Simulation summary

When Mn<sub>8</sub>Fe<sub>3</sub>NiAs<sub>4</sub> (No. 215) is calculated with GGA-PBEsol (remark: doubtful), the net magnetic moment is 0.75 μB per atom.
We ran r²SCAN on indium replacing silicon (In<sub>Si</sub>) in Ba<sub>2</sub>Pt<sub>5</sub>Si (No. 107) (1-in-4 replacement) and found that its density of states within about 0.4 eV of the Fermi level is 0.356 states/eV per atom.
We ran SevenNet-l3i5 (machine-learned potential) on niobium replacing molybdenum (Nb<sub>Mo</sub>) in MoWS<sub>2</sub>Te<sub>2</sub> (No. 187) (1-in-4 replacement) (remark: doubtful: it includes the strain energy of another functional's geometry) and found that its substitution energy is -0.41 eV.
We ran HSE on quadruple perovskite SrFe<sub>4</sub>Cu<sub>3</sub>O<sub>12</sub> (remark: doubtful) and found that its largest spin moment on one atom is 3.689 μB.